Calculated properties

crystal & system & method & remark & result \\
\hline
SiO$_2$ (amorphous, 4.1 surface OH per nm²) & surface O atom (bonded to Si, and to Si of the adsorbate; 0.4 Å below the adsorbate-free surface's top heavy atom) beside the adsorbed product of the step O-H* + SiH2(NEt2)2 → O-SiH2(NEt2)* + HNEt2, coverage 0.69 per nm² & r²SCAN on r²SCAN+rVV10 geometries & one small patch, and a learned potential made the glass; the surface is metastable, as it has a lower form; the product may have lower forms & Bader atomic charge q(O) in the electronic ground state -1.62 e; O Bader charge (core-hole state, incl. hole charge) -0.90 e \\
baddeleyite-type hafnia & fluorine–hydrogen complex (F$_{\mathrm{O}}$–H$_{\mathrm{i}}$), charge -2, on the O site with 4 Hf at 2.14 to 2.25 Å, atom: O with 4 Hf at 2.10 to 2.33 Å and 1 F at 2.47 Å, 2.2 Å from the defect & DFT (r2SCAN) & - & ground-state q$_{Bader}$(O) -1.33 e; change in O Bader charge relative to the perfect crystal 0.02 e \\